Simulation summary

## Sc6SnSb2Se3 [No. 12]
r²SCAN results
unscreened plasma energy of free electrons: 3.75 eV
least unscreened plasma energy over polarisations: 3.63 eV
lowest plasmon: 16.44 eV
sunlight absorbed by an opaque piece: 57 %
daylight through a 10 nm film: 37 %
width of hyperbolic range: 0.00 eV

## Mg2Pd5Pt5 [C2/m]
r²SCAN results
unscreened plasma energy of free electrons: 4.38 eV
least unscreened plasma energy over polarisations: 2.83 eV
plasmonic quality −ε1/ε2 at 633 nm: 0.63
sunlight absorbed by an opaque piece: 28 %
daylight through a 10 nm film: 21 %
width of hyperbolic range: 0.00 eV

## Ta2W4Mo [R-3m]
r²SCAN results
unscreened plasma energy of free electrons: 6.17 eV
least unscreened plasma energy over polarisations: 5.56 eV
plasmonic quality −ε1/ε2 at 633 nm: 0.04
sunlight absorbed by an opaque piece: 37 %
daylight through a 10 nm film: 18 %
width of hyperbolic range: 0.00 eV

## YPd3Si [No. 99]
r²SCAN results
unscreened plasma energy of free electrons: 5.01 eV
least unscreened plasma energy over polarisations: 4.61 eV
lowest plasmon: 13.40 eV
plasmonic quality −ε1/ε2 at 633 nm: 0.48
sunlight absorbed by an opaque piece: 36 %
daylight through a 10 nm film: 31 %

## Sc6MgSb2 [No. 189]
r²SCAN results
unscreened plasma energy of free electrons: 1.99 eV
least unscreened plasma energy over polarisations: 1.48 eV
lowest plasmon: 14.25 eV
sunlight absorbed by an opaque piece: 52 %
daylight through a 10 nm film: 38 %
width of hyperbolic range: 0.00 eV

## Li4Cu2GaGe [No. 115]
r²SCAN results
unscreened plasma energy of free electrons: 6.61 eV
least unscreened plasma energy over polarisations: 5.96 eV
lowest plasmon: 2.78 eV
width of clear window above plasmon: 0.00 eV
plasmonic quality −ε1/ε2 at 633 nm: 4.6
sunlight absorbed by an opaque piece: 21 %

## Mg8RuPt2 [No. 71]
r²SCAN results
unscreened plasma energy of free electrons: 4.60 eV
least unscreened plasma energy over polarisations: 3.46 eV
lowest plasmon: 12.92 eV
plasmonic quality −ε1/ε2 at 633 nm: 0.22
sunlight absorbed by an opaque piece: 38 %
daylight through a 10 nm film: 24 %

## CaYIr2Ge4 [Immm]
r²SCAN results
unscreened plasma energy of free electrons: 3.35 eV
least unscreened plasma energy over polarisations: 2.37 eV
lowest plasmon: 17.65 eV
sunlight absorbed by an opaque piece: 49 %
daylight through a 10 nm film: 32 %
width of hyperbolic range: 0.00 eV

## LaIrPtGa2 [No. 129]
r²SCAN results
unscreened plasma energy of free electrons: 4.02 eV
least unscreened plasma energy over polarisations: 3.12 eV
lowest plasmon: 13.69 eV
sunlight absorbed by an opaque piece: 42 %
daylight through a 10 nm film: 26 %
width of hyperbolic range: 0.00 eV

## Sc4Ag3 [No. 139]
r²SCAN results
unscreened plasma energy of free electrons: 3.52 eV
least unscreened plasma energy over polarisations: 2.18 eV
lowest plasmon: 11.38 eV
sunlight absorbed by an opaque piece: 47 %
daylight through a 10 nm film: 30 %
width of hyperbolic range: 0.00 eV

## Ti2MnFe3 [No. 166]
r²SCAN results
unscreened plasma energy of free electrons: 3.53 eV
least unscreened plasma energy over polarisations: 3.33 eV
lowest plasmon: 9.56 eV
plasmonic quality −ε1/ε2 at 633 nm: 0.14
sunlight absorbed by an opaque piece: 39 %
daylight through a 10 nm film: 17 %

## Sc2ZrAg [No. 44]
r²SCAN results
unscreened plasma energy of free electrons: 2.67 eV
least unscreened plasma energy over polarisations: 1.90 eV
lowest plasmon: 4.94 eV
width of clear window above plasmon: 0.00 eV
plasmonic quality −ε1/ε2 at 633 nm: 0.11
sunlight absorbed by an opaque piece: 41 %